Computed values

## V5S6 (space group P-31c, no. 163), evaluated at temperature T = 600 K
r²SCAN results
100 × F_cubic/F_harmonic at classical thermal displacements: 24
Γ_4ph as a percentage of Γ_total for heat-carrying phonons: 6

## ZnTeO4 (space group P2/c, no. 13), evaluated at temperature T = 600 K
r²SCAN results
100 × F_cubic/F_harmonic at classical thermal displacements: 19
Γ_4ph as a percentage of Γ_total for heat-carrying phonons: 17
percentage contribution of tunneling to thermal conductivity: 15

## Sr2Ca2Sb2O (space group I4/mmm, no. 139), evaluated at temperature T = 300 K
r2SCAN+rVV10 results
median speed of heat-carrying phonons along the highest-κ direction: 2.1 km/s
median phonon lifetime (heat-carrying modes, κ_max direction): 10 ps

## Ga3AsTeSe2 (space group Cm), electrons
HSE06 + spin-orbit coupling results
Seebeck coefficient α for a doping density of 1e+18/cm³ at 900 K: -393 μV/K
Seebeck coefficient α for a doping density of 1e+19/cm³ at 900 K: -217 μV/K
Seebeck coefficient α for a doping density of 1e+20/cm³ at 900 K: -113 μV/K

## RbSm2Ag3Se5 (space group Cmcm)
r2SCAN+rVV10 results
root-mean-square displacement of Rb along one axis at 0 K: 0.055 Å
root-mean-square displacement of Ag along one axis at 0 K: 0.048 Å
root-mean-square displacement of Sm along one axis at 0 K: 0.037 Å
root-mean-square displacement of Se along one axis at 0 K: 0.043 Å

## CaNb2Ru3 (space group P4/mmm, no. 123)
r²SCAN results
electron-phonon coupling parameter λ_ep: 0.22
relative contribution of the three lowest phonon branches to λ: 18 %
T_c: 0.00 K
superconducting critical temperature T_c (anisotropic calculation): 0.13 K
γ (with electron-phonon mass enhancement): 5.6 mJ/(K² mol of formula units)
density of states at the Fermi level for both spins: 0.32 per eV per atom

## Tl3HfF7 (space group R3m, no. 160)
r²SCAN results
E above hull: 2 meV/atom
cohesive energy of the solid: 4.64 eV/atom
crystallographic density D_x: 7.42 g/cc
SOC-corrected formation energy: -2.883 eV/atom

## SrGeBr4 (space group C2, no. 5)
r2SCAN+rVV10 results
calculated smallest direct gap: 3.74 eV

## Zn2Sn3O8 (space group C2/m), at 600 K
r²SCAN results
phonon thermal conductivity along the a axis: 5.5 W/mK
b-axis lattice thermal conductivity: 9.7 W/mK
lattice thermal conductivity along the c axis: 11 W/mK

## Ni3P (space group I-4)
r²SCAN results
thermal pressure slope ∂P_th/∂T along a at 300 K: 7.5 MPa/K
temperature derivative of thermal pressure in the b direction at 300 K: 7.5 MPa/K
temperature derivative of thermal pressure in the c direction at 300 K: 7.7 MPa/K

## kieserite-type NiSeO4·H2O
r2SCAN+U results
V/N: 10.4 Å3/atom

## Ba2AlSbO6 (space group Fm-3m, no. 225), conduction electrons
r2SCAN + spin-orbit coupling results
Seebeck coefficient α for a doping density of 1e+18/cm³ at 900 K: -475 μV/K
Seebeck coefficient α for a doping density of 1e+19/cm³ at 900 K: -280 μV/K
Seebeck coefficient α for a doping density of 1e+20/cm³ at 900 K: -113 μV/K

## Ba(OCN)I (space group Pnma, no. 62), p-type conduction
r2SCAN + spin-orbit coupling results
(S²σ/τ)_max at T = 300 K: 7.2 ×10¹⁰ W/(m K² s)
(S²σ/τ)_max at T = 600 K: 10 ×10¹⁰ W/(m K² s)
(S²σ/τ)_max at T = 900 K: 12 ×10¹⁰ W/(m K² s)

## orthorhombic barium disilicide, conduction electrons
HSE06 + spin-orbit coupling results
Seebeck coefficient α for a doping density of 1e+18/cm³ at 300 K: -515 μV/K
Seebeck coefficient α for a doping density of 1e+19/cm³ at 300 K: -322 μV/K
Seebeck coefficient α for a doping density of 1e+20/cm³ at 300 K: -165 μV/K
Seebeck coefficient α for a doping density of 1e+21/cm³ at 300 K: -81 μV/K

## BaYGe4N7 (space group P63mc, no. 186)
r²SCAN results
α_e: 0.969
polaronic binding energy of a conduction electron: 56 meV
polaronic electron mass: 0.31 m_0
mean energy of the longitudinal polar phonons: 57 meV

## NaCl-type barium telluride
r2SCAN+rVV10 results
root-mean-square displacement of Ba along one axis at 298 K: 0.115 Å
root-mean-square displacement of Te along one axis at 298 K: 0.115 Å

## In2Te2S (space group Imm2, no. 44), conduction electrons
r2SCAN + spin-orbit coupling results
(S²σ/τ)_max at T = 300 K subject to abs(S) ≥ 100 μV/K: 1.8 ×10¹⁰ W/(m K² s)

## barium metatantalate (space group P-31m, no. 162)
r²SCAN results
mean phonon frequency ⟨ω⟩ for Ba atoms: 85 cm⁻¹
mean phonon frequency ⟨ω⟩ for Ta atoms: 170 cm⁻¹
mean phonon frequency ⟨ω⟩ for O atoms: 452 cm⁻¹

## CsB9H14 (space group P-1), electrons
r2SCAN + spin-orbit coupling results
Seebeck coefficient α for a doping density of 1e+18/cm³ at 300 K: -676 μV/K
Seebeck coefficient α for a doping density of 1e+19/cm³ at 300 K: -478 μV/K
Seebeck coefficient α for a doping density of 1e+20/cm³ at 300 K: -281 μV/K
Seebeck coefficient α for a doping density of 1e+21/cm³ at 300 K: -96 μV/K

## Zr3O3N2 (space group Cmc21), at 600 K
r²SCAN results
phonon frequency at 50% of cumulative κ_lat (grain size 100 nm): 87 cm⁻¹
phonon frequency at 90% of cumulative κ_lat (grain size 100 nm): 303 cm⁻¹

## PbSn3Te4 (space group Cmmm, no. 65), conduction electrons
r2SCAN + spin-orbit coupling results
remark: The undoped crystal's own electrons and holes change the coefficient by 10 μV/K or more up to 10¹⁹ per cm³ at 300 K, up to 10¹⁹ at 600 K and up to 10²⁰ at 900 K, and the second set's often at heavier doping and lower temperature too. Those values, of which some even have their sign reversed, hang on the gap, and on giving electrons and holes the same relaxation time. r2SCAN usually makes a gap too narrow. HSE06 gives these bands a gap of 0.05 eV
(S²σ/τ)_max at T = 300 K: 23 ×10¹⁰ W/(m K² s)
(S²σ/τ)_max at T = 600 K: 81 ×10¹⁰ W/(m K² s)
(S²σ/τ)_max at T = 900 K: 150 ×10¹⁰ W/(m K² s)

## MgTiIr2 (space group Fm-3m, no. 225)
r²SCAN results
mean phonon frequency ⟨ω⟩ for Mg atoms: 338 cm⁻¹
mean phonon frequency ⟨ω⟩ for Ti atoms: 258 cm⁻¹
mean phonon frequency ⟨ω⟩ for Ir atoms: 134 cm⁻¹

## cubic lutetium pyrogermanate
r²SCAN results
α_e: 1.60
polaronic binding energy of a conduction electron: 110 meV
polaronic electron mass: 0.45 m_0
mean energy of the longitudinal polar phonons: 67 meV

## Sr2Zn2As3 (space group C2/m), electrons
r2SCAN + spin-orbit coupling results
remark: The undoped crystal's own electrons and holes change the coefficient by 10 μV/K or more up to 10¹⁹ per cm³ at 600 K and up to 10²⁰ at 900 K, and the second set's often at heavier doping and lower temperature too. Those values hang on the gap, and on giving electrons and holes the same relaxation time. r2SCAN usually makes a gap too narrow. HSE06 gives these bands a gap of 0.65 eV
(S²σ/τ)_max at T = 300 K: 6.9 ×10¹⁰ W/(m K² s)
(S²σ/τ)_max at T = 600 K: 14 ×10¹⁰ W/(m K² s)
(S²σ/τ)_max at T = 900 K: 17 ×10¹⁰ W/(m K² s)

## LiMnO4·3H2O (space group P63mc), holes
r2SCAN + spin-orbit coupling results
remark: The holes are so heavy that they may hop rather than move in bands, which the calculation assumes
Seebeck coefficient α for a doping density of 1e+18/cm³ at 900 K: 901 μV/K
Seebeck coefficient α for a doping density of 1e+19/cm³ at 900 K: 702 μV/K
Seebeck coefficient α for a doping density of 1e+20/cm³ at 900 K: 504 μV/K
Seebeck coefficient α for a doping density of 1e+21/cm³ at 900 K: 304 μV/K

## B2 YMg
r²SCAN results
root-mean-square displacement of Y along one axis at 0 K: 0.046 Å
root-mean-square displacement of Mg along one axis at 0 K: 0.063 Å

## MgMnTeO6 (space group P312, no. 149)
r2SCAN+U and HSE06 results
remark: signs depend on the cell's orientation
piezoelectric matrix element e14 (stress-charge form): 0.15 C m⁻²
piezoelectric matrix element e22 (stress-charge form): -0.18 C m⁻²

## YHfSbO6 (space group P-31c, no. 163), p-type conduction
HSE06 + spin-orbit coupling results
remark: The holes are so heavy that they may hop rather than move in bands, which the calculation assumes
Seebeck coefficient α for a doping density of 1e+18/cm³ at 900 K: 884 μV/K
Seebeck coefficient α for a doping density of 1e+19/cm³ at 900 K: 686 μV/K
Seebeck coefficient α for a doping density of 1e+20/cm³ at 900 K: 488 μV/K
Seebeck coefficient α for a doping density of 1e+21/cm³ at 900 K: 288 μV/K

## Ba3SeS2 (space group P-3m1, no. 164), conduction electrons
r2SCAN + spin-orbit coupling results
Seebeck coefficient α for a doping density of 1e+18/cm³ at 300 K: -502 μV/K
Seebeck coefficient α for a doping density of 1e+19/cm³ at 300 K: -306 μV/K
Seebeck coefficient α for a doping density of 1e+20/cm³ at 300 K: -129 μV/K
Seebeck coefficient α for a doping density of 1e+21/cm³ at 300 K: -33 μV/K

## kilchoanite (tricalcium disilicate)
r²SCAN results
frequency of the strongest IR mode: 826 cm⁻¹
band strength A of the most intense IR absorption: 630 km/mol
total integrated IR intensity: 7589 km/mol
highest infrared-active longitudinal optical mode frequency: 1075 cm⁻¹

## post-perovskite calcium iridate
r²SCAN results
mean linear expansion coefficient α at 100 K: 3.3 ppm/°C
mean linear expansion coefficient α at 200 K: 6.4 ppm/°C
mean linear expansion coefficient α at 300 K: 8.0 ppm/°C
mean linear expansion coefficient α at 400 K: 8.8 ppm/°C
mean linear expansion coefficient α at 500 K: 9.2 ppm/°C
mean linear expansion coefficient α at 700 K: 9.6 ppm/°C

## Zn5SeS4 (space group P3m1, no. 156)
r²SCAN results
mean energy of the longitudinal polar phonons: 40 meV